Task: estimate the r2SCAN+rVV10 result for HfZrGa (No. 194).
Answer: formation energy -0.45 eV atom⁻¹

Task: estimate the r²SCAN result for InGa5Sb5As (No. 156).
Answer: formation energy -0.23 eV atom⁻¹

Q: What does BLYP give for Zn4HgSTe4 (No. 160) (remark: doubtful: it includes the strain energy of another functional's geometry)?
A: The formation energy is -0.43 eV atom⁻¹.

Q: What does r2SCAN+D3(BJ) give for CsKScBiS4 (P2/m)?
A: The formation energy is -1.54 eV atom⁻¹.

Q: What does GGA-PBEsol give for Ti4V (I4/m)?
A: The formation energy is 0.08 eV atom⁻¹.

Q: What does SCAN+rVV10 give for SrGe2BrCl5 (Cm) (remark: doubtful: the cells may differ in a second way, such as a distortion that only some of them made, so their differences needn't come from the stated change)?
A: The formation energy is -1.50 eV atom⁻¹.

Task: estimate the r2SCAN+rVV10 result for Pt4S2SeOTe4 (Cm).
Answer: formation energy -0.36 eV atom⁻¹

Q: What does r²SCAN give for LaAuAs (No. 109)?
A: The formation energy is -1.11 eV atom⁻¹.